Calculated properties

| crystal | symmetry | system | method | remark | result | expt. |
|---|---|---|---|---|---|---|
| Y2Bi3SbO8Br2 | I4mm | - | DFT (PBEsol) | - | ΔEf -2.1 eV atom⁻¹ | - |
| Ga₆In₆S₆SeTe₅ | #157 | - | hybrid DFT (HSE06) | doubtful: it includes the strain energy of another functional's geometry | mixing energy relative to InGaSSe and InGaSTe in the P6̄m2 structure -0.153 meV per atom | - |
| ZrTiSn2S8 | P2 | - | PBE+D3(BJ) | - | volume 22 Å³/atom | - |
| Ca2WSeO8 | I-4 | - | DFT (PBE) | - | computed Eg 3.8 eV | - |
| BaTe₃ (barium tritelluride) | #113 | - | DFT (PBEsol) | - | ΔEf -0.9 eV atom⁻¹ | - |
| Ga5AlP4As2 | P3m1 | neutral As-on-Ga antisite (site 1 of 5), 36-atom cell | DFT (PBE) | - | mean radial displacement of the defect's first coordination shell (positive outward) 0.101 Å; greatest distance moved by any host atom 0.127 Å | - |
| GeSi | #1 | substitutional B impurity at the Si site (B_Si) (site 3 of 6), site fraction 1/12 | DFT (LDA) | doubtful: it includes the strain energy of another functional's geometry | substitution energy E_sub 0.9 eV | - |
| wurtzite gallium arsenide | - | (112̄0)-oriented surface, d_slab = 8.0 Å | DFT (PBEsol) | - | surface energy 0.6 J/m2 | GaAs (zinc-blende, F-43m): surface energy 0.86 J/m² ((110) face) |
| NbSSe | #160 | nanosheet, number of layers: 4 | optB88-vdW | - | electronic density of states near the Fermi level (within about 0.2 eV) 0.903 states/eV per atom | - |
| MoSe₄W | #51 | nanosheet, layer count 1 | PBE+D3(BJ) | - | IP 5.2 eV | - |
| LiPtAl2 | Fm-3m | neutral Al-on-Li antisite, 32-atom cell | DFT (r2SCAN) | - | mean radial displacement of the defect's first coordination shell (positive outward) 0.062 Å; greatest distance moved by any host atom 0.062 Å | - |
| Br₂CsK | #166 | neutral interstitial O atom (Oᵢ), 28-atom supercell, referenced to the pure elements | revPBE+D3(BJ) | doubtful: it includes the strain energy of another functional's geometry | defect formation enthalpy ΔHf 1.0 eV | - |
| BiSbSeTe₂ | - | neutral Sb vacancy (V_Sb) (next to 2 Se and 4 Te) in a sheet, 20-atom supercell, referenced to the pure elements | DFT (LDA) | doubtful: it includes the strain energy of another functional's geometry | defect formation enthalpy ΔHf 1.9 eV | - |
| Bi2Sb2S3Te3 | - | sheet | DFT (PBE) | - | unit-cell edge length a 4.183 Å; length of lattice vector b 7.278 Å; separation of the outermost nuclei along the surface normal 7.323 Å | - |
| NbP₂Ta | #1 | - | DFT (r2SCAN) | - | unit-cell edge length a 3.326 Å; length of lattice vector b 6.182 Å; c 6.665 Å | - |
| MoSSe₃W | #8 | substitutional Sb impurity at the S site (Sb_S) (next to 1 Mo and 2 W), site fraction 1/4 | DFT (r2SCAN) | doubtful: it includes the strain energy of another functional's geometry | substitution energy E_sub 2.7 eV | - |
| NaLiTaNbO6 | R3 | - | DFT (LDA) | - | average electron effective mass 1.24 mₑ | - |
| CoGeRuSi | #4 | - | DFT (PBEsol) | - | separation of the closest pair of atoms 2.343 Å | - |
| CdHg2Te3 | Imm2 | - | DFT (PBEsol) | - | volume 34 Å³/atom | - |
| TiO₂ (titanium dioxide) | - | slab cut parallel to the (110) plane, thickness ≈ 10 Å, Se substituted for the outermost O | DFT (r2SCAN) | doubtful | electronic density of states near the Fermi level (within about 0.2 eV) 0.196 states/eV per atom | - |
| O3-NaO₂Sc | #166 | (112̄0)-oriented surface, d_slab = 9.4 Å | DFT (PBEsol) | - | IP 4.6 eV | - |
| AlGaInN₃ | #156 | - | HSE06@PBE | - | computed widest band gap in the vicinity of the Fermi level 1.905 eV; computed energy separation between the highest filled and lowest empty states 1.905 eV | - |
| As₂FeRbZr | #119 | (100)-oriented surface, d_slab = 8.4 Å | WC | - | net magnetic moment μ 0.5 μB/atom | - |
| YbZrSi2 | Amm2 | (010) surface, 6.1 Å film | MACE-MPA-0 (machine-learned potential) | - | surface energy 1.5 J/m2 | - |